Simulation summary

| formula | space group | case | theory | remark | result |
|---|---|---|---|---|---|
| process SnH₂F₂(g) + e⁻ → SnHF₂(g) + H⁺(g) + 2e⁻ | - | - | r2SCAN-D4//ωB97X-D3(BJ) | not checked against measurements | reaction threshold energy from thermochemistry at 0 K 16.54 eV |
| reaction AlH₂* + CuCl* → AlH₂Cl* + Cu* on the Al-terminated θ-CuAl₂(001) surface | - | - | r2SCAN+rVV10//rev-vdW-DF2 | this method puts whole depositions too far uphill; the surface itself rearranges | ΔrE for separately adsorbed species -0.25 eV |
| gaseous [(InBr3)2]⁺ | - | doublet, rearranged, cation of: indium tribromide dimer | ωB97X-D3(BJ) | - | In–In distance 3.120 Å; shortest In–Br interatomic distance 2.373 Å |
| 3-atom bismuth nucleus on the clean AlN(101̄0) surface | - | not reacted with the substrate | r2SCAN+rVV10 | this method missed its lab check | energy of the heaped or upright form less the flat-lying form 1.32 eV |
| Co atom dissolved interstitially in amorphous CaMgSi₂O₆ | - | net charge 0, mean of per-cell minimum-energy sites | r2SCAN meta-GGA | this method missed its lab check; a learned potential made the glass | nearest-neighbor distance of Co 1.89 Å |
| gaseous PH(iPr) | - | name: hydrido(isopropyl)phosphorus | ωB97M-V without VV10//ωB97X-D3(BJ) | - | μ_tot 1.40 D |
| In₃Mg | #221 | - | TASK | not checked against measurements | ρ₀ × λ, isotropic constant electron mean free path 10.3 ×10⁻¹⁶ Ω m² |
| HfO₂:Sc,Nb (6.25 and 6.25 cat%, respectively) in the monoclinic P21/c phase | - | unstressed, disorder represented by a single Hf₂₈Sc₂Nb₂O₆₄ quasirandom cell | HSE06 hybrid DFT | not checked against measurements | calculated energy band gap (counting any defect levels) 4.64 eV |
| gas-phase reaction ZrH4 + H2S → ZrH3(SH) + H2 | - | - | ωB97M-V//PBE0-D3(BJ) | not checked against measurements; the reactants first form a complex; the barrier from the reactants' complex may be much higher | ΔH‡ (298 K), one step, relative to separated reactants -24.0 kJ mol⁻¹; single-step activation free energy from separated reactants at 298 K and 1 bar 9 kJ mol⁻¹; single-step activation free energy from separated reactants at 500 K and 1 bar 32 kJ mol⁻¹; single-step activation free energy from separated reactants at 700 K and 1 bar 55 kJ mol⁻¹ |
| FeSi2 | P4/mmm | randomly placed Fe vacancies, 6.2 per 100 lattice sites, or 19% of the Fe sites | DFT (PBEsol) | - | root-mean-square displacement of atoms from their ideal lattice positions 0.07 Å; largest principal strain against the perfect crystal at equal volume (in any cell, uncertain by up to 2 points) 0.5 % |
| zinc-blende AlP | F-43m | F on P's site, neutral, F relaxed off the site, like an interstitial beside a vacancy | HSE06 hybrid DFT | - | smallest eigenvalue of the on-site force-constant matrix of F 2.5 eV/Å²; intermediate principal on-site spring constant k_mid of fluorine 3.3 eV/Å²; on-site force constant of F along the stiffest direction 10.4 eV/Å² |
| polar dissociation of an isolated CHFCl molecule to CHCl⁺ and F⁻ by electron impact | - | - | CCSD(T)//ωB97X-D3(BJ) | not checked against measurements | reaction threshold energy from thermochemistry at 0 K 10.56 eV |
| amorphous Ga-Zn mixed oxide with a molar Ga-to-Zn ratio of 1:2 | - | Zn atom (bonded to 4 O; 3.34 Å from the defect) at an O vacancy holding one H (charge -1; as H on metal; the missing O was bonded to 2 Ga and 1 Zn; nearest metals Zn at 1.6 Å, Ga at 1.8 Å, Zn at 3.0 Å, Ga at 3.2 Å and Zn at 3.3 Å) | HSE06 on r2SCAN geometries | such values missed their lab check; a learned potential made the glass; metals trap two of the electrons, and in HSE06 such forms are almost never as stable as charge +1 | C_Q (e²qQ/h) of ⁶⁷Zn -19.0 MHz |
| zinc-blende ZnS | F-43m | P on S's site, in its lowest form at each charge | r2SCAN meta-GGA | not checked against measurements | relaxation volume in charge state 0 1.5 Å³; slope of the defect formation energy versus biaxial strain in the (001) plane (tensile positive) for charge state 0 -6 meV/%; lowest slope of formation energy vs. tensile strain among defect orientations, uniaxial stress along [110], charge 0 -3 meV/%; rate of change of the formation energy with uniaxial-stress tensile strain along [110], q = 0, highest value over orientations -3 meV/% |
| amorphous In-Ga mixed oxide with a molar In-to-Ga ratio of 2:1 | - | Ga atom (neighbours O at 1.95, 1.96, 1.97, 2.01 and 2.05 Å; H at 1.81 Å; nearest metal In at 3.12 Å; 1.81 Å from the defect) at interstitial H (charge -1; as H on metal; nearest metals Ga at 1.8 Å, In at 1.8 Å, In at 2.9 Å, Ga at 3.0 Å and Ga at 3.3 Å) | HSE06 ΔSCF on r2SCAN geometries | not checked against measurements; a learned potential made the glass; usually not the lowest form at this charge; without the cell's charged background, about 0.2 eV higher per unit of positive charge | Ga 2p XPS binding energy shift vs. the mean over Ga atoms in the defect-free film -0.60 eV |
| adsorbate-free Ru(0001) | - | surface Ru atom (bonded to 9 Ru, and to O and C of the adsorbate; level with the adsorbate-free surface's top heavy atom; one of 2 alike) beside intact adsorbed CO2, at a coverage of 0.99/nm² | r2SCAN on r2SCAN+rVV10 geometries | - | Ru Bader charge (ground state) 0.20 e; net Bader charge of the core-ionized ruthenium atom, core-hole charge included -0.10 e |
| initially bare CoSi2(111), ending in a Si-Co-Si trilayer, after adsorbing 8.2 H per nm² | - | surface unit cell of 1.10 nm² | r2SCAN+rVV10 | - | average Bader charge, before surface modification, on surface Si atoms that receive 1 added H 0.41 e; Q_Bader (mean, after modification) of surface Si bonded to 1 added H 0.88 e; mean interatomic distance, prior to modification, along the Si–Co back bonds that stay intact, for surface Si binding 1 added H 2.264 Å; mean d(Si–Co) of intact back bonds, post-modification, surface Si with 1 added H 2.216 Å |
| a shorted capacitor of polar (Pca21) Hf0.5Zr0.5O2 (001) between W(110) electrodes | - | 8 cation planes thick, ordered alloy, at +2% biaxial strain, bcc W strained to fit the film, abrupt single-domain model, polarization counted from cubic fluorite | PBEsol with a finer k-mesh on r2SCAN+rVV10 geometries | the same calculation in HSE06 missed its lab check | φBn at the interface where P points from the electrode into the film 1.28 eV; electron Schottky barrier height with polarization pointing toward the interface 1.60 eV; φBp at the interface where P points from the electrode into the film 2.71 eV; hole Schottky barrier height with polarization pointing toward the interface 2.39 eV |
| a-InGaZnO₄ obtained at a quenching rate of 3 K ps⁻¹ | - | hydroxyl's H at interstitial H (charge -1; with two electrons trapped on metals) | r2SCAN meta-GGA | such values missed their lab check, which had only other elements; a learned potential made the glass; some sites may ionize in a larger cell; some sites aren't minima in HSE06; most sites include a lasting rearrangement of the glass; most sites are probably less stable than at charge +1 | unsigned quadrupolar coupling C_Q of the ²H nucleus, average of the 4 sites where its oxygen atom has bonds to 1 In and 1 Ga 0.270 MHz; unsigned quadrupolar coupling C_Q of the ²H nucleus, average of the 3 sites where its oxygen atom has bonds to 1 In and 1 Zn 0.272 MHz; unsigned quadrupolar coupling C_Q of the ²H nucleus, average of the 3 sites where its oxygen atom has bonds to 1 In and 2 Zn 0.212 MHz |
| In-Ga-Zn oxide (amorphous, 3:1:1 metal atomic ratio) | - | O atom (bonded to 3 In and 1 Zn; 3.40 Å from the defect) at interstitial H (charge +1; as a hydroxyl; nearest metals In at 2.6 Å, In at 2.6 Å, In at 3.0 Å, Ga at 3.2 Å and In at 3.8 Å) | r2SCAN meta-GGA | not checked against measurements; a learned potential made the glass; without the cell's charged background, about 0.2 eV higher per unit of positive charge; with the core hole its sign may differ | initial-state chemical shift of the O 1s binding energy from its mean in the defect-free film 0.40 eV; initial-state chemical shift of the O 1s XPS binding energy from the same atom's defect-free value 0.03 eV |
| intermediate in the aqueous oxidation of the Si-Si bond of Si(OH)3-SiH3 (a cluster model of silicon) by HO2⁻ | - | 3 further explicit waters, etchant at 1 mol/L, multistep oxidation; at this point: adduct | ωB97M-V/SMD//B3LYP-D4 | - | Wiberg index of the scissile Si–Si bond to the leaving group 0.83; charge of the central Si in Knizia's intrinsic atomic orbital scheme 1.52 e; net atomic charge of the leaving Si from IAO population analysis 0.26 e |
| In-Ga-Zn oxide (amorphous, 2:1:1 metal atomic ratio) | - | O atom (bonded to 3 In at 2.09 to 2.22 Å), melt-quench model no. 5, without defects | r2SCAN meta-GGA | such values missed their lab check; a learned potential made the glass | oxygen-17 quadrupolar coupling C_Q 3.79 MHz; EFG asymmetry parameter η 0.60 |
| gas-phase electron-impact dissociative ionization SiN + e⁻ → N⁺ + Si + 2e⁻ | - | parent molecule: silicon mononitride | CCSD(T)//ωB97X-D3(BJ) | not checked against measurements | reaction threshold energy from thermochemistry at 0 K 18.82 eV |
| hydroxylated α-cristobalite SiO₂(101) with 4.9 single silanols per nm² | - | reaction O-GaMe2* + H2O → O-GaMe(OH)* + CH4 (co-reactant's ligand exchange; following O-H* + GaMe3 → O-GaMe2* + CH4; the grafted Ga is bonded to one O and one OH of the surface), surface cell area 1.63 nm² | transition-state theory on HSE06-D3(BJ)//r2SCAN+rVV10 | r2SCAN+rVV10 missed its lab check on barriers | log₁₀ of the rate of crossing the barrier from the gas, per free site, in s⁻¹, at p = 1 Torr and T = 200 °C -2.0; log₁₀ of the rate of crossing the barrier from the gas, per free site, in s⁻¹, at p = 1 Torr and T = 300 °C -1.5; log₁₀ of the rate of crossing the barrier from the gas, per free site, in s⁻¹, at p = 1 Torr and T = 400 °C -1.0; log k (base 10, s⁻¹) referenced to the adsorbed state, T = 100 °C -3.7; log k (base 10, s⁻¹) referenced to the adsorbed state, T = 200 °C -0.5; log k (base 10, s⁻¹) referenced to the adsorbed state, T = 300 °C 1.5 |